At the r²SCAN level, Pb3ZrTi2O9 in P4mm (remark: doubtful: it includes the strain energy of another functional's geometry) shows a formation enthalpy of -2.63 eV atom⁻¹.
According to PBE+D3, orthorhombic AlGaIn₂Sb₄ in Pmm2 (remark: doubtful: it includes the strain energy of another functional's geometry) has a formation enthalpy of -0.12 eV atom⁻¹.
According to GGA-PBE, Sn4SSe3 in P4/mmm has a formation enthalpy of -0.42 eV atom⁻¹.
At the r²SCAN level, orthorhombic Al₆Ti₂Mo in C222 shows a formation enthalpy of -0.17 eV atom⁻¹.
At the MACE-MPA-0 (machine-learned potential) level, monoclinic SnPbCa₂O₆ in C2/m shows a formation enthalpy of -2.12 eV atom⁻¹.
At the BLYP level, cubic perovskite ZrPbO₃ shows a formation enthalpy of -2.64 eV atom⁻¹.
According to MACE-MPA-0 (machine-learned potential), trigonal ScInNa₂O₄ in P3̄m1 has a formation enthalpy of -2.14 eV atom⁻¹.
At the DFT-LDA level, orthorhombic Ru₂SbS in Pmm2 shows a formation enthalpy of -0.08 eV atom⁻¹.
At the PET-OMat-S (machine-learned potential) level, monoclinic ordered Cd₀.₆₂₅Hg₀.₃₇₅Te in Pm (Pm order with 46% unlike pairs) shows a formation enthalpy of -0.34 eV atom⁻¹.
At the MACE-MPA-0 (machine-learned potential) level, orthorhombic Zr₂LaRbO₆ in Amm2 shows a formation enthalpy of -3.29 eV atom⁻¹.
According to GGA-PBEsol, CsRbAgInI6 in F-43m has a formation enthalpy of -1.03 eV atom⁻¹.
According to WC, cubic CdFe₅O₈ in F4̄3m (remark: doubtful: it includes the strain energy of another functional's geometry) has a formation enthalpy of -1.19 eV atom⁻¹.
At the GGA-PBE level, orthorhombic Zn₃Ca₂O₅ in Immm shows a formation enthalpy of -1.88 eV atom⁻¹.
According to PBE+U, orthorhombic Sn₄Rh₂Eu in Cmcm has a formation enthalpy of -0.55 eV atom⁻¹.
At the r²SCAN level, monoclinic ordered Sc₀.₅Al₀.₅N in Cm shows a formation enthalpy of -1.71 eV atom⁻¹.
According to GGA-PBEsol, hexagonal Pd₃Si₂ in P6̄m2 has a formation enthalpy of -0.43 eV atom⁻¹.
According to r²SCAN, monoclinic InScO₃ in Cm has a formation enthalpy of -2.76 eV atom⁻¹.
According to GGA-PBEsol, tetragonal MnMgO₂ in P4/mmm (remark: not the ground state) has a formation enthalpy of -1.81 eV atom⁻¹.
At the rev-vdW-DF2 level, VNbSe4 in P21/c (spins ferromagnetic) (remark: doubtful: it includes the strain energy of another functional's geometry) shows a formation enthalpy of -0.64 eV atom⁻¹.
At the rSCAN level, monoclinic Ni₂PdIrSi₄ in Pm (remark: doubtful: it includes the strain energy of another functional's geometry) shows a formation enthalpy of -0.54 eV atom⁻¹.
At the PBE+U level, monoclinic Zn₂Gd₂P₃ in C2/m shows a formation enthalpy of -0.87 eV atom⁻¹.
At the rSCAN level, cubic MnO₂ in Pa3̄ (spins ferromagnetic) (remark: doubtful: it includes the strain energy of another functional's geometry) shows a formation enthalpy of -1.82 eV atom⁻¹. Measurements on MnO2 (pyrolusite, P42/mnm) find a formation enthalpy of -520.03 kJ/mol (298 K).
According to RPBE, cubic ZnSe in Fm3̄m has a formation enthalpy of -0.34 eV atom⁻¹. As measured, ZnSe (α, F-43m) has a formation enthalpy of -157.8 kJ/mol (298.15 K, second-law evaluation, uncertainty 13, torsion-effusion vapour pressure).
At the SevenNet-0 (machine-learned potential) level, tetragonal Cu₂Mg₅O₇ in I4/mmm shows a formation enthalpy of -2.06 eV atom⁻¹.